First-principles data

Q: What does PBEsol give for Tl2CdTe4 (I-4, #82)?
A: The elastic tensor component C44 is 17.34 GPa, the polycrystalline Poisson's ratio ν (Hill average) is 0.280, the longitudinal wave velocity of the polycrystalline aggregate is 2.425 km s⁻¹, the shear sound speed (polycrystalline) is 1.341 km s⁻¹ and the elastic Debye temperature θ_D is 136.0 K.

Task: estimate the PET-MAD-S 1.6 (machine-learned potential) result for PtMo2Ti (P4_2/mmc, #131).
Answer: elastic tensor component C44 61.78 GPa, polycrystalline Poisson's ratio ν (Hill average) 0.341, longitudinal wave velocity of the polycrystalline aggregate 5.127 km s⁻¹, shear sound speed (polycrystalline) 2.519 km s⁻¹ and elastic Debye temperature θ_D 336.8 K

Task: estimate the PET-OMAD-S (machine-learned potential) result for Al2Os (I4/mmm, #139).
Answer: elastic tensor component C44 167.1 GPa, polycrystalline Poisson's ratio ν (Hill average) 0.237, longitudinal wave velocity of the polycrystalline aggregate 5.926 km s⁻¹, shear sound speed (polycrystalline) 3.481 km s⁻¹ and elastic Debye temperature θ_D 479.1 K

Q: What does PET-OMAD-S (machine-learned potential) give for calcite-type scandium borate?
A: The elastic tensor component C44 is 72.47 GPa, the polycrystalline Poisson's ratio ν (Hill average) is 0.299, the longitudinal wave velocity of the polycrystalline aggregate is 8.821 km s⁻¹, the shear sound speed (polycrystalline) is 4.723 km s⁻¹ and the elastic Debye temperature θ_D is 730.3 K.

Task: estimate the PET-OMAD-S (machine-learned potential) result for SnGaCaH (P3m1, #156).
Answer: elastic tensor component C44 27.54 GPa, polycrystalline Poisson's ratio ν (Hill average) 0.263, longitudinal wave velocity of the polycrystalline aggregate 4.032 km s⁻¹, shear sound speed (polycrystalline) 2.287 km s⁻¹ and elastic Debye temperature θ_D 281.4 K

Task: estimate the PET-OMAD-S (machine-learned potential) result for In2GaAlAs4 (P-42m).
Answer: elastic tensor component C44 37.50 GPa, polycrystalline Poisson's ratio ν (Hill average) 0.290, theoretical Vickers hardness (H_v, empirical model) 4.344 GPa, longitudinal wave velocity of the polycrystalline aggregate 4.364 km s⁻¹, shear sound speed (polycrystalline) 2.373 km s⁻¹ and elastic Debye temperature θ_D 268.0 K

Q: What does LDA give for InCu2Hf (Fm-3m, #225)?
A: The elastic tensor component C44 is 85.28 GPa, the polycrystalline Poisson's ratio ν (Hill average) is 0.327, the longitudinal wave velocity of the polycrystalline aggregate is 4.478 km s⁻¹, the shear sound speed (polycrystalline) is 2.268 km s⁻¹ and the elastic Debye temperature θ_D is 305.3 K.

Q: What does PBEsol give for face-centered cubic hafnium?
A: The elastic tensor component C44 is 67.08 GPa, the intraband plasma frequency ω_p (isotropic average) is 6.599 eV, the product of resistivity and electron mean free path, averaged over directions is 5.906 10⁻¹⁶ Ω m², the polycrystalline Poisson's ratio ν (Hill average) is 0.306, the longitudinal wave velocity of the polycrystalline aggregate is 3.540 km s⁻¹ and the shear sound speed (polycrystalline) is 1.872 km s⁻¹.
In experiments on Hf (P63/mmc), the longitudinal speed of sound is 3671 m/s, or 3.671 km/s. In experiments on Hf (hcp, P63/mmc), the Poisson's ratio is 0.3 and the transverse speed of sound is 2000 m/s.